formula & space group & system & theory & cleaving energy [J/m2] \\
\hline
Hf4ZrS10 & C2/m & sheet, 1 layer & SevenNet-0+D3(BJ) (machine-learned potential) & 0.4 \\
Mo1 S1 Se1 & P$\bar{3}$m1, #164 & sheet, 5-layer stack & PBE+D3(BJ) & 0.6 \\
P1 S3 Zn1 & C2/m, #12 & sheet, 3-layer stack & PBE+D3(BJ) & 0.3 \\
As1 Bi3 Se6 & Cm, #8 & sheet, 1L nanosheet & PBE+D3(BJ) & 0.4 \\